Simulation summary

## Sr2ScFe3O9 (space group P-3m1)
hybrid DFT (HSE06) results
calculated energy gap: 0.0 eV

## TaW4MoAs6 (space group P3m1), +0.8% uniaxial strain along [0001]
DFT (r2SCAN) results
mean transverse strain ε_trans: -0.475 %

## NbSeTe (space group P1)
rev-vdW-DF2 results
electronic density of states near the Fermi level (within about 0.4 eV): 0.601 states/eV per atom

## Cs3KO8 (space group C2)
DFT (r2SCAN) results
lowest zone-centre optic mode frequency (negative when imaginary): 51.43 cm⁻¹

## Y5NbZn6 (space group Immm)
DFT (r2SCAN) results
ρ: 6.096 g/cm^3
mean nearest-neighbour distance: 2.887 angstrom
unit cell dimension a: 4.964 angstrom
cell length b: 6.855 angstrom
length of lattice vector c: 14.89 angstrom
mean distance between the niobium site and the 8 closest atoms: 2.818 angstrom

## CdZn4S2Te3 (space group Cm)
Stillinger-Weber (force field) results
remark: without LO-TO splitting
ω_max(Γ): 426 cm⁻¹

## TaNb2Mo2W6 (space group Cm), biaxial ε∥ = -2%, (100) plane
HSE03 results
electronic density of states near the Fermi level (within about 0.4 eV): 0.378 states/eV per atom

## AgCuHgGeSe4 (space group Ama2), +2.4% [100] uniaxial strain
CHGNet 0.3.0 (machine-learned potential) results
average volume per atom: 26 Å³ per atom

## FeCo3Au3 (space group Cm), +3% uniaxial strain along [100]
DFT-PBEsol results
average volume per atom: 14 Å³ per atom

## ZnAlGaSe2Te2 (space group C2)
DFT-PBEsol results
mh* (harmonic average over directions): 0.239 m_0
G_Hill: 22.40 GPa
polycrystalline Young's modulus (Hill): 56.24 GPa
Voigt-Reuss-Hill Poisson ratio ν_VRH: 0.255
speed of sound (longitudinal, polycrystalline): 3.660 km s⁻¹

## LuOH (space group R-3m)
DFT-PBEsol results
electron effective mass: 0.70 m_0

## MnCo2Mg3 (space group P4/mmm), at the lattice parameters of MnCo2Tl3
hybrid DFT (HSE06) results
calculated energy gap: 0.0 eV

## MnFe5PtCo (space group Amm2)
DFT-PBEsol results
average volume per atom: 12 Å³ per atom

## Ta2VO6 (space group P42/mnm), biaxial ε∥ = +3%, (001) plane
hybrid DFT (HSE06) results
remark: not the ground state
strong-absorption onset (α = 10 μm⁻¹): 1.874 eV
optical reflectance for 589 nm light: 23.75 %
real refractive index (589 nm): 2.718
imaginary part of the refractive index at 589 nm: 0.659
real refractive index (193 nm): 2.373
imaginary part of the refractive index at 193 nm: 1.199

## HfTiBr6 (space group P-31m)
r²SCAN+D3(BJ) results
unit cell dimension a: 6.671 angstrom
length of lattice vector c: 6.079 angstrom
ρ: 5.002 g/cm^3
mean nearest-neighbour distance: 2.606 angstrom

## MgTaCo4Ga2 (space group P4/mmm)
LAK results
electronic density of states near the Fermi level (within about 0.2 eV): 0.529 states/eV per atom
spin polarization near the Fermi level: 21.18 %
largest local magnetic moment (spin contribution): 0.733 Bohr magnetons